gaseous IrH2(CH2CHCH2)(CO)2 | ωB97X-D3(BJ) | total dipole moment 2.20 D
S-adsorbed Ni(100) (θ = 12.5 S/nm², initially adsorbate-free surface), 0.96 nm² cell | rev-vdW-DF2//r2SCAN+rVV10 (remark: a rebuilt layer, which a real surface needn't reach; its electronic state is in doubt; r2SCAN+rVV10 missed its lab check on level shifts; this coverage is unstable against its neighbours, or a lower structure was missed) | surface work function 5.43 eV | work function change relative to the unmodified surface 0.24 eV
organosilicate glass (SiCOH) with one methyl group to each Si (modelled as Si22C22O33H66), reaction Si-O + HCl → Si-Cl + H-O of one molecule with one Si-O bond, at one 1.63 Å bond picked as typical, with the attacked Si bonded to 3 O and 1 C, and the leaving O to 2 Si at an angle of 133° to the bond, with the molecule beside it, before it reacts | r2SCAN+rVV10 (remark: the glass is a bond-switching model) | net atomic charge on the attacked Si (Bader) 3.15 e | Bader charge on the leaving O atom -1.63 e | AIM charge on the chlorine atom from the reactant molecule -0.38 e | net atomic charge of the transferred H from Bader analysis 0.36 e
decomposition of surface-bound SiH3I to surface-bound SiH3 and iodine adatom on Mo(321) | RPBE//rev-vdW-DF2 (remark: it probably has a faster way to split; no saddle, as the path falls straight to the products; a reactant or product has no intact minimum) | E_a,app along the proposed path (gas-phase reactant as reference) -1.29 eV
clean (0001) surface of ruthenium, reaction Ru(acac)2(CO)2 → Ru(acac)2(CO)* + CO* (Ru(acac)2(CO)2 = bis(acetylacetonato)dicarbonylruthenium) at a full inhibitor layer of (dimethylamino)trimethylsilane (bound by SiMe3(NMe2) → SiC5H14N* + ½ H2; 1.9 per nm²), less one molecule per cell,, 1.57 nm² cell, gas at 10 Pa | transition-state theory on r2SCAN+rVV10 (remark: not checked against measurements; from a constrained structure, not a true saddle; the inhibitors move aside, over an unknown barrier; with estimated vibrations) | log10(r_net / s⁻¹) per site at 150 °C, competing reactions neglected 4.1 | log10(r_net / s⁻¹) per site at 250 °C, competing reactions neglected 4.1 | log10(r_net / s⁻¹) per site at 350 °C, competing reactions neglected 4.0
HfSiO4 in I4_1/amd, Ru interstitial | DD-RSH-CAM (remark: a lower state may be missing; less sure for a partly filled d or f shell; the carriers may be the host's own; a charge may not be stable; this method missed its lab check) | transition level (−2/−4) above E_v 7.96 eV | transition level (−2/−4) below E_c 0.90 eV
reduced-density amorphous InGaZnO4 (ρ = 4.75 g cm⁻³), O atom (bonded to 2 In and 1 Ga; 3.41 Å from the defect) at an O vacancy holding one H (charge +1; as H on metal; the missing O was bonded to 3 In; nearest metals In at 2.0 Å, In at 2.2 Å, In at 2.3 Å, Ga at 3.2 Å and Zn at 3.6 Å) | DFT-r2SCAN (remark: not checked against measurements; a learned potential made the glass; without the cell's charged background, about 0.2 eV higher per unit of positive charge; with the core hole its sign may differ) | initial-state ΔBE(O 1s) vs. the O mean in the defect-free film 0.19 eV | initial-state chemical shift of the O 1s XPS binding energy from the same atom's defect-free value 0.11 eV
the Rh adatom on fcc Rh(110), in a larger cell of 160 sites, ideal cut | DFT-PBEsol (remark: not checked against measurements) | formation energy relative to the bulk 0.68 eV
amorphous SiO2 with 4.1 OH per nm², reaction O-H* + Si2Cl6 → O-Si(SiCl3)Cl2* + HCl (first ligand exchange; SiCl3 = trichlorosilyl), 1.45 nm² cell | ωB97M-V//r2SCAN+rVV10 with a CCSD(T) cluster correction (remark: not checked against measurements; one patch of a glass that a learned potential made) | pre-reaction adsorption energy, negative when bound -0.81 eV | energy of the separated products relative to the separated reactants -0.68 eV | reaction energy to the adsorbed product state, referenced to the separated reactants, before desorption -1.00 eV | product desorption energy 0.32 eV
gas-phase dissociative electron attachment e⁻ + Ir(allyl)(CO) → Ir(allyl)⁻ + CO | ωB97M-V//ωB97X-D3(BJ) (remark: not checked against measurements) | thermochemical onset at 0 K 1.80 eV
COS adsorption on Si(100)-2×1 with a single Cl on each atom of every dimer, coverage 0.85 per nm², intact | r2SCAN+rVV10 | minimum nonbonded C(ads)···Cl(surf) distance 3.44 Å | maximum adsorption-induced S–C bond length change 0.001 Å | maximum adsorption-induced C–O bond length change -0.001 Å
gaseous GeH(NMe2)2⁻, singlet, anion of: bis(dimethylamido)hydridogermanium | ωB97X-D3(BJ) | Hirshfeld charge of the germanium atom -0.05 e | Hirshfeld atomic charge of the terminal H on the Ge centre -0.15 e | Hirshfeld group charge per coordinated dimethylamide -0.40 e
amorphous In-Ga oxide (In:Ga = 2:1), In atom (neighbours O at 2.08, 2.08, 2.14, 2.23 and 2.24 Å; nearest metal Ga at 2.93 Å; 4.87 Å from the defect) at an O vacancy (charge +1; the missing O was bonded to 4 In; nearest metals In at 2.1 Å, In at 2.2 Å, In at 2.3 Å, In at 2.7 Å and Ga at 3.6 Å) | HSE06 on r2SCAN geometries (remark: not checked against measurements; a learned potential made the glass; this method's Ga and In couplings were 30 to 70% too small in two measured radicals; the isotropic part lacks core polarization; this form is never the stable one in HSE06) | ¹¹⁵In Fermi contact hyperfine coupling 82.6 MHz | principal hyperfine parameter A_ii of ¹¹⁵In (smallest in magnitude) 79.8 MHz | middle eigenvalue of the In-115 hyperfine matrix (ordered by magnitude) 79.9 MHz | ¹¹⁵In hyperfine interaction along the principal axis of strongest coupling 88.2 MHz
gaseous HfCl2(NMe2)2 | PBE0-D3(BJ) | d(Hf-Cl), centre to ligand 2.362 Å | d(Hf-N), centre to ligand 1.988 Å | IAO partial charge of the central Hf atom 1.29 e | QTAIM charge on the central Hf 2.42 e
amorphous multicomponent oxide with In, Ga and Zn cations in a mole ratio of 1:4:1, O atom (bonded to 1 In and 2 Ga at 1.86 to 2.11 Å) (the higher in coupling of 2 such), defect-free, quenched sample 1 | LAK on r2SCAN geometries (remark: such values missed their lab check; a learned potential made the glass) | NQCC C_Q for ¹⁷O 3.67 MHz
amorphous In-Zn oxide (In:Zn = 1:3), metal with a share of the trapped electrons at an O vacancy (charge 0) | LAK ΔSCF on r2SCAN geometries (remark: not checked against measurements; a learned potential made the glass; most sites may ionize in a larger cell; some sites include a lasting rearrangement of the glass) | In 3d XPS binding-energy shift from the element's average in the defect-free film (mean over 14 In-occupied sites) -0.36 eV | lowest shift in In 3d core-electron binding energy (ΔCEBE) among 14 indium sites, measured from the indium mean in the defect-free film -0.61 eV | In 3d core-level binding energy shift relative to the In average in the defect-free film (maximum over 14 sites where the atom is In) 0.07 eV | dispersion (1 s.d.) of indium 3d core-level shifts among the 14 such sites occupied by indium 0.22 eV | ΔE_B(In 3d) relative to the In average in the defect-free film (mean of the 10 sites coordinated to 4 O) -0.31 eV | ΔE_B(In 3d) relative to the In average in the defect-free film (mean of the 3 sites coordinated to 5 O) -0.52 eV